Simulation summary

Nd2CuZn4Ga3 (space group P-4m2) by HSE => mean density of states in a window of roughly ±0.4 eV centred on EF 0.330 states/eV per atom, spin polarization near EF -4.03 %, maximum site-projected spin moment 3.068 μ_B
Fe6GeSi (space group P4/mmm), Mn substituting for Fe (next to 8 Fe and 4 Ge), 1 in 24 by r²SCAN => mean density of states in a window of roughly ±0.4 eV centred on EF 0.483 states/eV per atom, spin polarization near EF -1.94 %, net spin magnetisation per cell 60.93 μ_B, maximum site-projected spin moment 3.095 μ_B
titanium molybdenum selenide TiMo2Se6 (space group P3m1, No. 156) by HISS => mean density of states in a window of roughly ±0.4 eV centred on EF 0.074 states/eV per atom
titanium chromium nitride TiCrN (space group P4/nmm, No. 129), neutral Ti antisite on the Cr site, supercell of 24 atoms by r2SCAN+rVV10 => mean density of states in a window of roughly ±0.4 eV centred on EF 0.525 states/eV per atom